Mo₃Ge₂Si₄(001) slab [No. 139], 11.9 Å film / r²SCAN / surface energy 2.48 J/m2
Ti₇Rh(100) slab [No. 71], 4.6 Å film / PBEsol / surface energy 2.17 J/m2
Mg₃La₄Co₂(110) slab [No. 10], 9.9 Å film / HSE06 (remark: doubtful: it includes the strain energy of another functional's geometry) / surface energy 0.85 J/m2
Sr₄HgPb₂(101̄1) slab [No. 166], 9.6 Å film / PBEsol / surface energy 0.74 J/m2
Mg₂Sn₅(100) slab [No. 127], 15.6 Å film / PBEsol / surface energy 0.55 J/m2
NaAuO₂ (sodium aurate) [No. 63], (100) surface plane, 7.2 Å film / HSE06 / surface energy 0.20 J/m2
BaNb₂O₆ (barium metaniobate) [No. 12], (110) surface plane, 10.8 Å film / PBEsol / surface energy 0.56 J/m2
ZrNb₂WN₄(112̄0) slab [No. 156], 7.4 Å film / PET-OMAD-S (machine-learned potential) / surface energy 2.24 J/m2
La₄InTe₃(100) slab [No. 139], 9.6 Å film / r²SCAN+SOC (remark: doubtful: it includes the strain energy of another functional's geometry) / surface energy 0.53 J/m2
CaMgGa2 [Fm-3m], (110) surface, 9.8 Å film / r²SCAN / surface energy 0.66 J/m2
ZrMnRh2 [Fm-3m], (110) surface, 6.6 Å film / SevenNet-0 (machine-learned potential) / surface energy 1.50 J/m2
V₄N₃(100) slab [No. 139], 8.1 Å film / PBEsol / surface energy 1.53 J/m2
CaRuRhAs₂(100) slab [No. 119], 8.2 Å film / MS-B86bl (remark: doubtful: it includes the strain energy of another functional's geometry) / surface energy 1.26 J/m2
Pd8SbP2 [C2/m], (100) surface, 3.5 Å film / r²SCAN+SOC (remark: doubtful: it includes the strain energy of another functional's geometry) / surface energy 1.37 J/m2
Pd₃ZnIn₂(110) slab [No. 123], 11.2 Å film / r²SCAN+SOC (remark: doubtful: it includes the strain energy of another functional's geometry) / surface energy 0.98 J/m2
V4MoMn5 [P4/mmm], (110) surface, 6.0 Å film / r²SCAN (remark: doubtful: the cells may be in different spin or electronic states, so their differences needn't come from the stated change) / surface energy 2.24 J/m2
NaLiCuF6 [P312], (11-20) surface, 7.5 Å film / PBEsol (remark: doubtful: this method may have relaxed the cell to another structure than the given one) / surface energy 0.48 J/m2
Ag₄CuS₂(0001) slab [No. 166], 21.3 Å film / PBEsol / surface energy 0.19 J/m2
MoCr(110) slab [No. 221], 12.7 Å film / HSE12s (remark: doubtful: it includes the strain energy of another functional's geometry) / surface energy 3.62 J/m2
Cd4HgS4Te [Cm], (010) surface, 4.2 Å film / HSE06 / surface energy 0.24 J/m2
Nb5Al3 [I4/mcm], (101) surface, 6.8 Å film / PET-OMAD-S (machine-learned potential) / surface energy 2.13 J/m2
Pd₂Bi(110) slab [No. 36], 10.1 Å film / HSE03 (remark: doubtful: it includes the strain energy of another functional's geometry) / surface energy 0.68 J/m2
Cu₂Al₅(110) slab [No. 139], 9.9 Å film / PBEsol / surface energy 1.24 J/m2
Ti₄FeNi(101) slab [No. 123], 11.3 Å film / r²SCAN / surface energy 2.46 J/m2
ZnAl(100) slab [No. 129], 7.0 Å film / HISS (remark: doubtful: it includes the strain energy of another functional's geometry) / surface energy 1.01 J/m2
CaLa₂Te₃(101̄0) slab [No. 164], 3.9 Å film / HSE06 (remark: doubtful: it includes the strain energy of another functional's geometry) / surface energy 0.85 J/m2
IrPdSi₂(010) slab [No. 11], 7.0 Å film / PBEsol / surface energy 2.08 J/m2
SrCa₂Au₃(101) slab [No. 123], 10.3 Å film / PBEsol / surface energy 0.87 J/m2
Ta₆Nb(100) slab [No. 12], 15.4 Å film / r²SCAN+SOC (remark: doubtful: it includes the strain energy of another functional's geometry) / surface energy 2.76 J/m2
SrZn3 [R-3m], (11-20) surface, 4.3 Å film / r²SCAN+SOC / surface energy 0.84 J/m2
oP10-chromium tetraboride(001) slab, 8.5 Å film / PBEsol / surface energy 3.53 J/m2
Co2ZnGe [P4/mmm], (110) surface, 4.0 Å film / optB86b-vdW (remark: doubtful: it includes the strain energy of another functional's geometry) / surface energy 1.64 J/m2